tetragonal AgFeS2 (I-42d), V_S⁰ defect, 40-atom cell; PBEsol; net spin moment of the cell: 0.000 μB; largest spin moment on one atom: 2.932 μB
TaCuZn2 (P4mm), (110) surface, 7.9 Å film; HISS+SOC; calculated band gap: 0.0 eV
tetragonal CrPd4 (I4/m); PBEsol (remark: not the ground state); volume: 14 Å³/atom
L12 FePt3 (Pm-3m), Mo substituting for Pt, 1 in 24; r2SCAN-L (remark: not the ground state; doubtful); density of states within about 0.4 eV of the Fermi level: 0.914 states/eV per atom; spin polarisation near the Fermi level: -38.57 %; net spin moment of the cell: 31.84 μB; largest spin moment on one atom: 3.251 μB
orthorhombic Rb2Mn3Se4 (Ibam), Rb_i⁰ defect, 36-atom cell; PBEsol (remark: not the ground state); net spin moment of the cell: 59 μB; largest spin moment on one atom: 4.292 μB
CaOBr, sheet; HISS; electron affinity: 3.1 eV
monoclinic Pt6Ni5Al (C2/m), Ir_Pt defect (next to 1 Al, 7 Ni and 4 Pt), 16.7% Ir; PBEsol+DMFT; largest lasting moment of a d shell in the paramagnet: 0.342 μB; largest instantaneous moment of a d shell: 1.072 μB
tetragonal LaYAgZn (P4mm); r²SCAN; density of states within about 0.2 eV of the Fermi level: 0.858 states/eV per atom; mean Fermi velocity: 3.043 10⁵ m/s
Ba3ZnN2O (P4/mmm), (110) surface, 8.6 Å film; HISS; calculated smallest direct gap: 1.728 eV
YSc3In2N6 (C2), Hg substituting for In (site 1 of 2), 25% Hg; HSE06; calculated widest gap near the Fermi level: 1.845 eV; calculated gap between filled and empty levels: 0.590 eV; net spin moment of the cell: 1 μB; largest spin moment on one atom: 0.157 μB
orthorhombic Ga7BAs4Sb4 (Amm2), In_Ga defect (site 3 of 5), 1 in 14; r²SCAN; calculated widest gap near the Fermi level: 0.281 eV; calculated gap between filled and empty levels: 0.281 eV
Mg3Zn5S5Te3 (P3m1); HSE06; calculated widest gap near the Fermi level: 1.341 eV; calculated gap between filled and empty levels: 1.341 eV